First-principles data

YMgCo₂Ni₂ [Imm2, No. 44] | r²SCAN | distance between nearest cobalt atoms 2.40 Å | first-neighbor distance r(Co–Ni) 2.48 Å | first-neighbor distance r(Mg–Ni) 2.86 Å | first-neighbor distance r(Y–Ni) 2.87 Å
LiAmS2 [R-3m] | r²SCAN | first-neighbor distance r(Li–S) 2.77 Å | first-neighbor distance r(Am–S) 2.78 Å
Cs₂OsBr₂Cl₄ [I4/mmm, No. 139] | r²SCAN+rVV10 | first-neighbor distance r(Os–Cl) 2.34 Å | first-neighbor distance r(Os–Br) 2.51 Å | first-neighbor distance r(Cs–Cl) 3.63 Å
SiSF₂ [Pnna, No. 52] | r²SCAN+rVV10 | first-neighbor distance r(Si–F) 1.58 Å | first-neighbor distance r(Si–S) 2.12 Å